First-principles data

SnB₂O₃F₂ [P31m] | r²SCAN, static, by perturbation theory | largest static d for like polarisations 1.85 pm/V | powder-averaged static d 1.27 pm/V
Cs₆S₃Br₇ [P2] | DFT-HSE06 | computed band gap 3.2 eV
PbAuNa₄Sb [R3m] | DFT-r2SCAN | density 5.53 g/cm³ | cohesive energy 2.22 eV/atom | states at Fermi level 0.389 per eV per atom
TiPbF₆ [R3̄m] | DFT-r2SCAN | net moment 0.0 μB/atom